DFT results

Task: estimate the r²SCAN result for low-density a-InGaZnO4 (5.53 g/cm³) with interstitial H (remark: a learned potential made the glass; not checked against measurements; the RPA puts such levels lower in energy).
Answer: standard deviation σ of the site-resolved (+1/-1) charge-state transition levels (hydride centers only at charge -1) 0.18 eV